{"compound": "Na2ScInO4", "space_group": "P2/m", "method": "r²SCAN", "magnitude of CQ(In) [MHz]": 91.4, "highest zero-field quadrupole resonance frequency of the In nuclei [MHz]": 15.2}
{"compound": "Sr3ZnGa", "space_group": "Cmcm", "method": "r2SCAN+rVV10", "magnitude of CQ(Ga) [MHz]": 4.10, "highest zero-field quadrupole resonance frequency of the Ga nuclei [MHz]": 2.10}